(111)-oriented bixbyite In2O3 with a bare surface, surface In atom (bonded to 5 O, and to N of the adsorbate; 0.9 Å below the adsorbate-free surface's top heavy atom; one of 2 alike) beside intact adsorbed Hf(NEtMe)4, at a coverage of 0.56/nm² | r²SCAN+rVV10 | shortest bond length In-O 2.14 Å | longest bond length In-O 2.31 Å | bond length In-N (to the adsorbate) 2.31 Å